## BaLaNi2As2 (P-3m1), Sn-for-As substitution, 1-in-8 replacement
DFT-r2SCAN results
lattice parameter a: 4.173 angstrom
c: 9.059 angstrom
mean distance between the dopant and its 3 nearest neighbours: 2.566 angstrom
volume change per atom: 2.379 %

## Au2Al(010) slab (Cmc2_1), 17.7 Å thick film
DFT-HSE06 results
WF: 4.7 eV

## U4ReOsAl6(10-10) slab (P-3m1), 9.0 Å thick film
DFT-r2SCAN results
remark: doubtful: the cells may differ in a second way, such as a distortion that only some of them made, so their differences needn't come from the stated change
net magnetization: 0.4 μ_B/atom

## K4InBr5(001) slab (I4/m), 9.8 Å thick film
DFT-r2SCAN results
electron affinity χ: 1.6 eV

## MgLaCu2Si2 (C2/m), neutral Mg antisite on the Si site, pure-element reservoirs, 24-atom supercell
DFT (LDA) results
remark: doubtful: it includes the strain energy of another functional's geometry
formation energy: 1.1 eV

## SrMgAuAg (R3m), (11-20) surface, 11.7 Å film
DFT-r2SCAN results
WF: 3.4 eV

## NbWS4 (Cm), free-standing 2D crystal, number of layers: 2
r2SCAN+D3(BJ) results
energy of cleavage: 0.5 J/m^2

## In2AsSb (I-42d)
DFT-r2SCAN results
lattice parameter a: 6.338 angstrom
c: 12.63 angstrom
mass per unit volume: 5.582 g/cm^3
mean nearest-neighbour (NN) spacing: 2.702 angstrom
shortest interatomic distance: 2.661 angstrom